First-principles data

We ran r²SCAN on the (Si_Al–Y_Al) defect complex in wurtzite aluminum nitride (defect charge of +1) (remark: such values missed their lab check) and found that its initial-state N 1s binding-energy shift from the perfect crystal (one atom 3.3 Å from the defect's centre) is 0.91 eV and its initial-state N 1s binding-energy shift from the perfect crystal (one atom 3.6 Å from the defect's centre) is -0.14 eV.